With a mean-field microkinetic model on optB88-vdW//rev-vdW-DF2 (worse than guessing on published processes), we obtain for thermal ALD of Al3Ti on Al-terminated Al3Ti(110) from TiCl4, then Al(CH3)3, then H2 (doses: 10 Pa for 2 s then 100 Pa for 10 s then 100 Pa for 10 s, with 5 s purges) (remark: this model missed its lab check; saturation is unsure, as dense layers rebuild the surface; growth, with solid C favoured; the co-reactant alone keeps depositing its own metal; may be a numerical spike) a net Al loading per cycle at T = 400 °C of 1.6 atoms/nm² and a net Ti loading per cycle at T = 400 °C of 0.53 atoms/nm².
With PBEsol ΔSCF on r²SCAN+rVV10 geometries, we obtain for a C atom (bonded to 2 H, C and Al; one of 3 alike) of intact adsorbed AlEt3 on α-cristobalite SiO2(101) with 4.9 single silanols per nm² (coverage 0.61 per nm²) (remark: not checked against measurements) a C 1s chemical shift referenced to C attached to 2 H, C and Al in triethylaluminum (TEA) vapor of -0.91 eV.
Calculations on OH/Ir(211) (simulation cell of 1.09 nm² in the surface plane) with rev-vdW-DF2 (remark: at best metastable in rev-vdW-DF2; lies above a mixture of thinner and denser layers in rev-vdW-DF2) yield an average formation energy per adsorbate at a coverage of 7.3 nm⁻², relative to gas-phase H₂O and H₂ of -0.31 eV and an average formation energy per adsorbate at a coverage of 9.1 nm⁻², relative to gas-phase H₂O and H₂ of -0.27 eV.
With r²SCAN, we obtain for an O atom (bonded to 2 In and 2 Zn; to 3 In and 1 Zn without the defect; 2.74 Å from the defect) at interstitial H (charge -1; as a hydroxyl; nearest metals Zn at 2.7 Å, In at 2.8 Å, In at 2.8 Å, In at 2.8 Å and Zn at 2.9 Å) in In-Ga-Zn oxide (amorphous, 5:1:3 metal atomic ratio) (remark: not checked against measurements; a learned potential made the glass; it may ionize in a larger cell; metals trap two of the electrons, and in HSE06 such forms are almost never as stable as charge +1; includes a lasting rearrangement of the glass; without the cell's charged background, about 0.2 eV higher per unit of positive charge; with the core hole its sign may differ) an initial-state O 1s core-level binding energy shift relative to the O average in the defect-free film of -0.94 eV and a change in the atom's initial-state O 1s binding energy on introducing the defect of -0.81 eV.
With r²SCAN-D4//ωB97X-D3(BJ), we obtain for the gas-phase dissociative ionization e⁻ + Ni(CO)3(CNMe) → Ni(CO)2(CNMe)⁺ + CO + 2 e⁻ (CNMe: methyl isocyanide) (remark: not checked against measurements; the double hybrid and the other functionals disagree) a minimum energy thermochemically required for the reaction at 0 K of 8.90 eV.
Calculations on an O dangling bond (backed by one Hf) near the interface of amorphous HfO₂ on monolayer WS₂ (z = 2.0 Å into amorphous HfO₂, with z = 0 at interface 1) with HSE06+D3(BJ) (remark: one site in one model; a metastable level; this method missed its lab check; includes rebonding) yield a ΔQ = (Σ m_i ΔR_i²)^½ between charge states +1 and 0 of 9.5 amu^½ Å.
With optB88-vdW//rev-vdW-DF2, we obtain for the reaction SiH2N(CH3)2* → SiHN(CH3)2* + H* on Si-terminated ZrSi2(021) (axes c < a < b) (remark: the same calculation in rev-vdW-DF2 missed its lab check) an activation barrier relative to the adsorbed reactant of 0.57 eV.
Calculations on CNH₂/IrSi(011), Si-terminated, axes b < a < c with rev-vdW-DF2 (remark: this method missed its lab check) yield a formation energy referenced to gas-phase CH₄, NH₃ and H₂ of 1.42 eV.
With scalar-relativistic r²SCAN, we obtain for an isolated system of one neutral carbon atom and one neutral chromium atom (lowest-energy state found, classical scattering from the repulsive branch, C incident on Cr at rest, as a function of laboratory energy) (remark: not checked against measurements) a S_n at 123 eV of 68.8 eV Å², a S_n at 369 eV of 121 eV Å², a S_n at 1231 eV of 181 eV Å² and a S_n at 3693 eV of 219 eV Å².
With r²SCAN+rVV10, we obtain for a parallel bilayer of InSe with its upper layer shifted 1/6 of the cell's long diagonal from AbbA AbbA stacking (under a vertical pressure of 0.5 GPa, sites lettered from the bottom, anions in capitals, AbbA BccB is at 1/3) (remark: not checked against measurements) an energy (enthalpy) relative to AbbA BccB stacking of 73.38 meV per unit cell, an interlayer distance between facing atomic planes of 3.430 angstrom and an electrostatic potential jump from the vacuum below to the vacuum above of 0.8 mV.
Calculations on an ordered monolayer of the thiol C8H18S (R-SH → RS* + ½ H2, R = octyl) on pristine Ag(111) (molecules packed at 4.63 per nm², 1 to a cell) with rev-vdW-DF2 (remark: this kind of calculation missed its lab check; without the metal adatoms that real thiolates bind; such changes were mostly too negative) yield a change in work function after coating (Δφ) of -0.58 eV.
With optB88-vdW//r²SCAN+rVV10, we obtain for the reaction Mo(cht)(CO)3 → C10H7MoO3* + H* (by C-H scission; Mo(cht)(CO)3 = tricarbonyl(cycloheptatriene)molybdenum) on bare Cu(111) (0.88 nm² cell) (remark: r2SCAN+rVV10 missed its lab check on barriers; crowded by its periodic images; the adsorbed molecule has a nearly broken bond) an E_a from the adsorbed state of 0.83 eV.
With PBEsol, we obtain for diffusion of interstitial Ti in beta-trisilicon tetranitride (path: the lowest for long-range travel along one line, charge +2) (remark: not checked against measurements) a migration energy ΔE_m of 0.66 eV and a migration volume (positive if pressure raises the barrier) of 0.0 Å3.
Calculations on the gas-phase reaction Al(NEtMe)3 → Al(NEtMe)2 + NEtMe with PBE0-D3(BJ) yield an Al-L bond length in the reactant (L = leaving ligand, bound through N) of 1.780 angstrom, a total WMBO to the leaving ligand of 0.85, a relaxed force constant of the breaking bond of 369 N/m, a Bader charge of the leaving ligand in the reactant of -0.81 e and an unrelaxed electronic dissociation energy of 383 kJ/mol.
With r²SCAN with HSE06 band edges, we obtain for the point defect Coᵢ in rutile titanium(IV) oxide (P4₂/mnm) (remark: a lower state may be missing; such peaks were too low in GaN) an emission maximum assuming radiative hole capture by a center of charge +2 of 1.28 eV.
With RPBE//rev-vdW-DF2, we obtain for scission of SiCH₃* into CH₃* and Si* on an Si-terminated NbSi₂(10-12) surface (remark: not checked against measurements) a reaction energy E_rxn, non-interacting separate adsorbates of 0.33 eV.
Calculations on the point defect Fe_Ba in rhombohedral barium metatitanate with r²SCAN yield a nearest-neighbor Fe-O distance (charge state +2) of 1.82 angstrom, an iron displacement from the lattice site in the +2 charge state of 1.33 angstrom, a nearest-neighbor Fe-O distance (charge state +1) of 1.86 angstrom, an iron displacement from the lattice site in the +1 charge state of 1.41 angstrom, a nearest-neighbor Fe-O distance (charge state 0) of 2.04 angstrom and an iron displacement from the lattice site in the 0 charge state of 1.14 angstrom.
Calculations on bond breaking in a free NbO molecule to give neutral Nb and O atoms with ωB97M-V//ωB97X-D3(BJ) (remark: not checked against measurements; unsure, as CCSD(T) disagrees) yield an energy required to break the bond at T = 0 K of 7.38 eV.
With transition-state theory on r²SCAN+rVV10, we obtain for the reaction O-[C3H9Si]* + Hf(MeCp)2Me(OMe) → O-Hf(MeCp)2(OMe)* + [C3H9Si]Me (Hf(MeCp)2Me(OMe) = methoxo(methyl)bis(methylcyclopentadienyl)hafnium) at a full inhibitor layer of (dimethylamino)trimethylsilane (bound by SiMe3(NMe2) + H* → SiC3H9* + C2H7N; 2.5 per nm²) on amorphous HfO2 with 6.7 OH per nm² (1.19 nm² cell, gas at 10 Pa) (remark: not checked against measurements; a higher saddle may lie on the way; a spectator ligand has slipped on or left its metal; an unconfirmed saddle; one patch of a glass that a learned potential made; with estimated vibrations) a common logarithm of the net per-site reaction rate in s⁻¹ at 150 °C, competition from other reactions ignored of -38.7, a common logarithm of the net per-site reaction rate in s⁻¹ at 250 °C, competition from other reactions ignored of -32.1 and a common logarithm of the net per-site reaction rate in s⁻¹ at 350 °C, competition from other reactions ignored of -27.6.
With HSE06 on r²SCAN geometries, we obtain for antimony-doped R3m InGaZnO₄ with a dopant concentration of 3.1×10²¹ cm⁻³ (25% of the gallium sites) (layered Ga/Zn ordering, periodically repeated neutral impurities, r2SCAN lattice of the pure host crystal, spin-orbit coupling not included) (remark: not checked against measurements; the conduction band edge is ill-defined) a doping-induced shift of the lowest level of the split conduction band edge of -1.868 eV, a spectral weight of the lowest level of the split conduction band edge of 56 %, a ΔE of the second-lowest split CBM level (doped minus undoped) of 1.154 eV and a spectral weight of the second-lowest CBM-derived level of 41 %.
Calculations on a single layer of SnS-type SnSe (with -2% biaxial strain applied, after relaxing an initially polar structure) with HSE06 on r²SCAN+rVV10 geometries (remark: not checked against measurements) yield a valence band maximum relative to the vacuum above (at 0.78 of the way from Γ to X) of -4.560 eV and an E_C − E_vac,top at 0.80 of the Γ→Y path of -3.122 eV.
With RPBE, we obtain for diffusion of zinc along a Σ7 (321)[-111] symmetrical tilt grain boundary in face-centered cubic aluminum (remark: the same calculation in r2SCAN missed its lab check) an activation energy for migration of the Zn–vacancy pair on Al sites along [-111] of 0.47 eV, an activation energy for migration of the Zn–vacancy pair on Al sites along [1-45] of 0.55 eV, a migration activation energy E_m of interstitial(cy) Zn parallel to [-111] of 0.69 eV and a migration activation energy E_m of interstitial(cy) Zn parallel to [1-45] of 0.76 eV.
With RPBE//rev-vdW-DF2, we obtain for MoO₂Cl₂ surface species on a Mo₃Si(110) slab with silicon termination (remark: the same calculation in rev-vdW-DF2 missed its lab check on binding energies) a harmonic ΔG_ads at 200 °C, 10 Pa of 0.49 eV, a harmonic ΔG_ads at 300 °C, 10 Pa of 0.78 eV and a harmonic ΔG_ads at 400 °C, 10 Pa of 1.07 eV.
With r²SCAN, we obtain for an O atom (bonded to 1 In and 2 Ga; 3.69 Å from the defect) at an O vacancy holding two H (charge 0; as two H on metals; the missing O was bonded to 4 Ga; nearest metals Ga at 1.6 Å, Ga at 2.1 Å, Ga at 2.3 Å, Ga at 2.3 Å and Ga at 3.2 Å) in indium gallium oxide (amorphous, 1 In per 2 Ga) (remark: not checked against measurements; a learned potential made the glass; with the core hole its sign may differ) an initial-state O 1s core-level binding energy shift relative to the O average in the defect-free film of -0.02 eV and a change in the atom's initial-state O 1s binding energy on introducing the defect of 0.18 eV.
With RPBE//rev-vdW-DF2, we obtain for the (111) face of Rh₂Si (rhodium silicide) (Pnma) (outer planes as cut: Si/Si/Rh/Rh at depths of 0.0/0.2/0.8/1.0 Å, axes: 5.5 × 3.9 × 7.4 Å) (remark: not checked against measurements) a work function of 4.7 eV.
With LDA, we obtain for polar orthorhombic (Pca21) ZrO₂ with Ba on 3.12% of the cation sites and compensating vacancies on 1.56% of the O sites ((001) growth plane, +2% biaxial strain, disorder represented by a single quasi-random Zr₃₁BaO₆₃ supercell) (remark: not checked against measurements) a mean static relative permittivity at constant strain of 27.2, a static relative permittivity ε_r along the film normal at constant strain of 28.4, a ⟨ε_∞⟩ of 5.46, a static dielectric tensor component ε_11 at fixed strain, with 1 along the long axis a of 23.4, a κ along b (static, fixed strain) of 29.8 and an ε_c at fixed strain (static, polar axis) of 28.4.
With r²SCAN, we obtain for the asymmetric 43.1° grain boundary (3 -15 5)/(13 -9 3) (Σ37) in CsCl-type RuAl a largest-hole radius (distance to nearest atomic nucleus) of 2.20 angstrom.
Calculations on the reaction Al(dmap)I2* → AlI2* + dmap* on Al-terminated θ-CuAl2(001) (dmap: 1-dimethylamino-2-propoxide) with RPBE//rev-vdW-DF2 (remark: DFT didn't follow the whole path) yield an activation barrier relative to the adsorbed reactant of 1.10 eV and an apparent activation barrier, referenced to the gas-phase reactant of 0.48 eV.
Calculations on a C atom (in C4F5; bonded to 2 F and C; 2.6 Å above the adsorbate-free surface's top heavy atom) of reacted hexafluorobutadiene (split into C4F5 (on Si) and F (on Si)) on H/Si(100)-(2×1) (1 ML, one H per dimer atom) (adsorbed at an areal density of 0.85/nm²) with r²SCAN ΔSCF on r²SCAN+rVV10 geometries (remark: not checked against measurements; other products may be lower) yield a C 1s chemical shift in the initial-state approximation, referenced to carbon bonded to 2 F and one C in the free C₄F₆ molecule of -0.24 eV.
Calculations on gaseous YCl2Br⁺ (doublet, cation of: bromodichloroyttrium) with ωB97X-D3(BJ) yield a max. Hirshfeld spin on any one Cl atom of 0.36 and a Br Hirshfeld spin population of 0.63.
With r²SCAN+rVV10, we obtain for ZnO:Be (25 cat%), layered hexagonal structure with the layers fixed flat (fully relaxed, single Zn₃₆Be₁₂O₄₈ SQS) an ECN of Zn of 4.0, a mean bond distance of Zn to its bonded neighbours of 1.980 angstrom, an ECN of Be of 3.0, a mean bond distance of Be to its bonded neighbours of 1.608 angstrom, an ECN of O of 2.8 and a mean bond distance of O to its bonded neighbours of 1.793 angstrom.
Calculations on the point defect C_O in bixbyite dysprosium sesquioxide with HSE06 yield a nearest-neighbor C-O distance (charge state +1) of 1.44 angstrom, a carbon displacement from the lattice site in the +1 charge state of 1.51 angstrom, a nearest-neighbor C-Dy distance (charge state 0) of 2.31 angstrom, a carbon displacement from the lattice site in the 0 charge state of 0.16 angstrom, a nearest-neighbor C-Dy distance (charge state -1) of 2.28 angstrom and a carbon displacement from the lattice site in the -1 charge state of 0.11 angstrom.